Relaxed structures from a DFT study of these cases:
- cleavage on the (111) plane of BP (F-43m)
- the (111) surface of BP (F-43m); cut between atomic planes 1.96 Å apart, with B outermost on one side and P on the other

They can include metastable forms, forms that only their symmetry keeps from distorting, and reference structures, such as a clean host or a free molecule. Many lattices were held, and may come from another functional. Learned potentials proposed many of the starting structures, and made any amorphous part.

A slab (7 B and 7 P atoms), relaxed in r2SCAN with the first 4 atoms held:
14
Lattice="3.2064 0 0 1.6032 2.7768 0 0 0 28.9" pbc="T T F"
B 1.603 0.926 12.141
P 1.603 0.926 14.104
B 3.206 1.851 14.759
P 3.206 1.851 16.722
P 1.603 0.926 6.353
B 3.206 1.851 6.883
P 3.206 1.851 8.878
B 0 0 9.52
P 0 0 11.486
B 0 0 17.374
P 0 0 19.348
B 1.603 0.926 19.981
P 1.603 0.926 22.039
B 3.206 1.851 22.346

A slab (7 B and 7 P atoms, net moment 1.1 μB), relaxed in r2SCAN with the first 4 atoms held:
14
Lattice="3.2064 0 0 1.6032 2.7768 0 0 0 28.9" pbc="T T F"
B 1.603 0.926 12.141
P 1.603 0.926 14.104
B 3.206 1.851 14.759
P 3.206 1.851 16.722
P 1.603 0.926 6.337
B 3.206 1.851 6.883
P 3.206 1.851 8.881
B 0 0 9.522
P 0 0 11.488
B 0 0 17.374
P 0 0 19.346
B 1.603 0.926 19.976
P 1.603 0.926 22.015
B 3.206 1.851 22.395

A slab (14 B and 14 P atoms, net moment 2.3 μB), relaxed in r2SCAN with the first 8 atoms held:
28
Lattice="3.2064 0 0 0 5.5537 0 0 0 28.9" pbc="T T F"
B 1.603 0.926 12.141
B 0 3.702 12.141
P 1.603 0.926 14.104
P 0 3.702 14.104
B 0 1.851 14.759
B 1.603 4.628 14.759
P 0 1.851 16.722
P 1.603 4.628 16.722
P 1.603 0.926 6.337
P 0 3.702 6.337
B 0 1.851 6.883
B 1.603 4.628 6.883
P 0 1.851 8.881
P 1.603 4.628 8.881
B 0 0 9.522
B 1.603 2.777 9.522
P 0 0 11.488
P 1.603 2.777 11.488
B 0 0 17.373
B 1.603 2.777 17.373
P 0 0 19.345
P 1.603 2.777 19.345
B 1.603 0.926 19.975
B 0 3.702 19.975
P 1.603 0.926 22.014
P 0 3.702 22.014
B 0 1.851 22.394
B 1.603 4.628 22.394

A slab (28 B and 28 P atoms, net moment 4.6 μB), relaxed in r2SCAN with the first 16 atoms held:
56
Lattice="6.4129 0 0 3.2064 5.5537 0 0 0 28.9" pbc="T T F"
B 1.603 0.926 12.141
B 4.81 0.926 12.141
B 3.206 3.702 12.141
B 6.413 3.702 12.141
P 1.603 0.926 14.104
P 4.81 0.926 14.104
P 3.206 3.702 14.104
P 6.413 3.702 14.104
B 3.206 1.851 14.759
B 6.413 1.851 14.759
B 4.81 4.628 14.759
B 8.016 4.628 14.759
P 3.206 1.851 16.722
P 6.413 1.851 16.722
P 4.81 4.628 16.722
P 8.016 4.628 16.722
P 1.603 0.926 6.337
P 4.81 0.926 6.337
P 3.206 3.702 6.337
P 6.413 3.702 6.337
B 3.206 1.851 6.883
B 6.413 1.851 6.883
B 4.81 4.628 6.883
B 8.016 4.628 6.883
P 3.206 1.851 8.881
P 6.413 1.851 8.881
P 4.81 4.628 8.881
P 8.016 4.628 8.881
B 0 0 9.522
B 3.206 0 9.522
B 1.603 2.777 9.522
B 4.81 2.777 9.522
P 0 0 11.488
P 3.206 0 11.488
P 1.603 2.777 11.488
P 4.81 2.777 11.488
B 0 0 17.373
B 3.206 0 17.373
B 1.603 2.777 17.373
B 4.81 2.777 17.373
P 0 0 19.345
P 3.206 0 19.345
P 1.603 2.777 19.345
P 4.81 2.777 19.345
B 1.603 0.926 19.975
B 4.81 0.926 19.975
B 3.206 3.702 19.975
B 6.413 3.702 19.975
P 1.603 0.926 22.014
P 4.81 0.926 22.014
P 3.206 3.702 22.014
P 6.413 3.702 22.014
B 3.206 1.851 22.394
B 6.413 1.851 22.394
B 4.81 4.628 22.394
B 8.016 4.628 22.394

A slab (28 B and 28 P atoms), relaxed in r2SCAN with the first 16 atoms held:
56
Lattice="6.4129 0 0 3.2064 5.5537 0 0 0 30.8" pbc="T T F"
P 0 0 13.45
P 3.206 0 13.45
P 1.603 2.776 13.45
P 4.809 2.776 13.45
B 1.603 0.925 14.104
B 4.809 0.925 14.104
B 3.206 3.702 14.104
B 6.413 3.702 14.104
P 1.603 0.925 16.068
P 4.809 0.925 16.068
P 3.206 3.702 16.068
P 6.413 3.702 16.068
B 3.206 1.851 16.722
B 6.413 1.851 16.722
B 4.809 4.628 16.722
B 8.016 4.628 16.722
B 3.206 1.851 7.417
P 6.413 3.702 7.971
P 1.654 0.955 8.207
P 4.759 0.955 8.207
P 3.206 3.643 8.207
B 6.413 1.928 8.769
B 4.877 4.589 8.769
B 7.949 4.589 8.769
B 3.207 1.851 9.14
P 6.413 1.849 10.785
P 4.809 4.628 10.784
P 8.017 4.628 10.785
P 3.206 1.851 10.977
B 4.83 2.789 11.491
B 7.996 2.788 11.491
B 6.412 5.529 11.491
B 3.207 5.553 11.46
P 3.214 1.846 18.671
P 6.4 1.844 18.684
P 4.812 4.626 18.709
P 8.015 4.641 18.684
B 1.607 2.774 19.252
B 3.206 0.012 19.37
B 4.799 2.77 19.37
B 3.211 5.55 19.369
P 7.989 2.792 21.15
P 3.215 0.009 21.359
P 6.397 0.009 21.366
P 4.806 2.764 21.359
B 1.596 0.978 21.935
B 3.156 3.682 21.935
B 6.435 3.689 21.921
B 4.818 0.92 22.065
B 6.852 3.449 23.525
P 1.515 1.587 23.83
P 2.589 3.447 23.83
P 4.741 0.965 24.078
B 6.281 2.066 24.611
B 7.764 4.634 24.611
P 6.19 3.831 25.391

A slab (14 B and 14 P atoms), relaxed in r2SCAN with the first 8 atoms held:
28
Lattice="3.2064 0 0 0 5.5537 0 0 0 28.9" pbc="T T F"
B 1.602 0.926 12.141
B 3.205 3.702 12.141
P 1.602 0.926 14.104
P 3.205 3.702 14.104
B 3.205 1.851 14.759
B 1.602 4.628 14.759
P 3.205 1.851 16.722
P 1.602 4.628 16.722
P 1.602 0.926 6.352
P 3.205 3.703 6.353
B 3.205 1.851 6.873
B 1.602 4.629 6.874
P 3.205 1.852 8.88
P 1.602 4.629 8.88
B 3.205 0.001 9.518
B 1.602 2.778 9.516
P 3.205 0.001 11.49
P 1.602 2.777 11.489
B 1.602 2.781 17.319
B 3.205 5.548 17.425
P 1.602 2.774 19.239
P 3.205 0.013 19.45
B 1.602 0.999 20.043
B 3.205 3.631 19.955
B 1.602 1.674 21.739
P 3.205 2.805 21.82
B 3.205 4.57 22.557
P 1.602 5.538 22.73
